## ordered Hf0.5Zr0.5O2 in #7, Y_Hf, polar orthorhombic phase, Hf and Zr in alternate (001) planes, charge 0, spin 1/2, about C1 symmetry, nucleus: Zr with 7 O at 2.03 to 2.29 Å, 2.29 Å from the atom with the most spin
r2SCAN on HSE06 geometries results
remark: a lower, rearranged state exists; the defect's images may have set the spin's place; the isotropic part lacks core polarization; in a test radical the isotropic part was over 25% off the all-electron value
anisotropic component (A∥ − A_iso)/2 of the ⁹¹Zr hyperfine tensor: -0.64 MHz

## zircon (ZrSiO4), F_O-P_Si, charge +1, spin 1/2, about Cs symmetry, nucleus: Zr with 7 O at 2.11 to 2.27 Å and 1 F at 2.23 Å, 3.53 Å from the atom with the most spin
PBEsol on HSE06 geometries results
remark: this charge is never the stable one; the isotropic part lacks core polarization
anisotropic component (A∥ − A_iso)/2 of the ⁹¹Zr hyperfine tensor: -2.23 MHz

## monoclinic ZrO2 in #14, Ta_Zr-Y_Zr, charge +1, spin 1/2, about C1 symmetry, nucleus: Zr with 7 O at 2.03 to 2.34 Å, 2.17 Å from the atom with the most spin
PBEsol on HSE06 geometries results
remark: the isotropic part lacks core polarization
anisotropic component (A∥ − A_iso)/2 of the ⁹¹Zr hyperfine tensor: 0.31 MHz